free-standing rock-salt (Fm-3m) MgO(100) slab with 8 cation layers, 5 adsorbed H₂O per face in a 2×2 cell (35 Å²) by r2SCAN+rVV10 (remark: not checked against measurements) → avg. bond length of surface O (CN = 5) 2.06 Å, average Bader charge of 5-fold coordinated surface O -1.65 e, Bader charge averaged over surface OH species that bind no cation -0.72 e, mean cation–OH bond distance for 5-fold coordinated OH at the surface 2.20 Å, mean Bader charge of surface μ_5-OH -0.88 e, average bond length of surface H₂O bonded to 1 metal atom 2.17 Å